First-principles data

[rSCAN] In1 S3 Sb1, 2D slab (remark: doubtful): conduction band minimum below the vacuum level = 5.30 eV